americium antimonide (AmSb) (space group R3̄m), gallium-for-antimony substitution, 1 in 14 | r²SCAN (remark: doubtful) | DOS within ~0.4 eV of EF: 1.891 states/eV per atom